DFT results

Calculations on a Cl atom (bonded to Ta, and to Mg of the surface; one of 4 alike) of intact adsorbed TaCl5 on bare MgO(100) (coverage 0.71 per nm²) with r²SCAN+rVV10 (remark: a bond of the surface opens) yield an interatomic distance between bonded Cl and Ta atoms of 2.39 Å, a Cl(adsorbate)-Mg(surface) bond distance of 2.60 Å and a height relative to the topmost heavy atom of the surface before adsorption of 2.7 Å.